Computed values

monoclinic HfO2, Ta substitutional on Hf complexed with a Lu substitutional on Hf, charge -1, spin 1/2, about C1 symmetry, nucleus: Ta with 7 O at 2.00 to 2.24 Å, part of the defect and with the most spin | HSE06 (remark: transition-metal guests' couplings missed their lab check; much of the isotropic part may be the PAW potential's error; the PAW potential made test molecules' isotropic parts too large; the orbital term is left out, and may be large; the isotropic part lacks core polarization; in a test radical the isotropic part was over 25% off the all-electron value) | ¹⁸¹Ta isotropic hyperfine constant a -463 MHz